| crystal | space group | theory | result |
|---|---|---|---|
| orthorhombic KMn₂O₇Ti₂ | Imm2 | r²SCAN+U | nearest-neighbour bond length d(Ti–O) 1.76 Å; nearest-neighbour bond length d(Mn–O) 1.98 Å; nearest-neighbour bond length d(K–O) 2.80 Å |
| tetragonal FeIr₂Rh | P4/mmm | r2SCAN meta-GGA | unscreened free-electron (Drude) plasma energy 5.64 eV; lowest of the three principal unscreened plasma energies 4.36 eV; localised surface plasmon Q factor (−ε1/ε2) for 633 nm light 0.56; solar-weighted absorptance of an optically thick sample 24 %; visible light transmittance of a 10 nm film 10 %; hyperbolic bandwidth 0.00 eV |
| orthorhombic Ca₃CuPd₃ | Cmcm | r2SCAN meta-GGA | unscreened free-electron (Drude) plasma energy 3.76 eV; lowest of the three principal unscreened plasma energies 3.60 eV; ħω of the lowest plasmon 9.25 eV; localised surface plasmon Q factor (−ε1/ε2) for 633 nm light 0.34; solar-weighted absorptance of an optically thick sample 42 %; visible light transmittance of a 10 nm film 40 % |
| trigonal Br₆CeNaSr | P3̄1c | r²SCAN+U | hull distance 27 meV per atom; theoretical density 3.79 g/cm³ |
| Gd3Mg3HgGa2 | P-62m | r2SCAN meta-GGA | plasma frequency ωp 2.03 eV; r.m.s. Fermi speed 3.14 ×10⁵ m/s; ρ0λ product 39.9 ×10⁻¹⁶ Ω m²; lowest plasma frequency ωp 1.09 eV; largest principal value of ωp 3.17 eV; product of resistivity and electron mean free path along the most favourable axis 17.4 ×10⁻¹⁶ Ω m² |
| trigonal CdF₆MnPb | P3̄1c | r²SCAN+U | net magnetic moment μ 0.6 Bohr magnetons per atom |
| tetragonal CoIrTi₂ | P4/mmm | r2SCAN meta-GGA | μ_0M_s 0.36 T; degree of spin polarisation at the Fermi energy 67 % |
| triclinic B₂InNiO₆ | P1̄ | r²SCAN+U | effective electron mass at 8° to the [11̄0] direction 1.0 m_0; me* (18° from [001]) 3.0 m_0; effective electron mass at 26° to the b* axis 18 m_0 |
| rhombohedral NaO₆SbSr₃ | R3̄c | r2SCAN meta-GGA | dE_g/dP 64.3 meV/GPa; calculated band-gap deformation potential dE_g/d ln V -6.37 eV; calculated slope of the minimum direct gap vs. ln(V/V0) -6.58 eV; bulk modulus B 99.0 GPa |
| tetragonal Ni₉Ti₂Y | P4/mmm | r2SCAN meta-GGA | optical dielectric constant (real part, 633 nm) 1.5; imaginary dielectric function ε2(633 nm) 43 |
| PdAuGa3 | Immm | r2SCAN meta-GGA | PDOS(EF) of palladium 4d orbitals per eV per atom of Pd 0.15; PDOS(EF) of gold 5d orbitals per eV per atom of Au 0.080; PDOS(EF) of gallium 4s orbitals per eV per atom of Ga 0.093; PDOS(EF) of gallium 4p orbitals per eV per atom of Ga 0.29 |
| tetragonal AuGeMg₂Sr | I4mm | r2SCAN meta-GGA | L* value 79; CIELAB a* -4; colour coordinate b* -3; colour coordinate C* (CIELAB) 5 |
| cubic La₂O₇Pd₂ | Fd3̄m | r²SCAN shifted to the HSE06 gap | static index of refraction (electronic only) 2.64; high-frequency dielectric constant 6.98; index of refraction at 589 nm 2.90; E_onset (direct absorption, α = 1/μm) 2.67 eV; calculated energy difference ΔE (absorption onset minus band gap) 0.63 eV; E_onset (direct absorption, α = 10/μm) 3.08 eV |
| orthorhombic Al₂NiPd₅ | Pbam | r2SCAN meta-GGA | product of resistivity and electron mean free path along the least favourable axis 17.8 ×10⁻¹⁶ Ω m²; transport spin polarization Pt 38 % |
| trigonal Pr₂S₂Te | P3̄m1 | r²SCAN+rVV10 | number of electrons in occupied 5d states per Pr atom 1.8; number of electrons in occupied 5s states per Te atom 1.7; centre of gravity of the occupied Te 5s states with respect to the top of the valence band -10.03 eV; number of electrons in occupied 5p states per Te atom 4.7; centre of gravity of the occupied Te 5p states with respect to the top of the valence band -1.51 eV; number of electrons in occupied 3p states per S atom 4.7 |
| monoclinic Li₇O₈RbSi₂ | C2/m | r2SCAN meta-GGA | modulus of elasticity in shear 41.9 GPa; modulus of elasticity in tension 105 GPa; Poisson ratio 0.25; theoretical density 2.77 g/cm³; bulk modulus B 69.2 GPa; universal anisotropy index A^U 0.15 |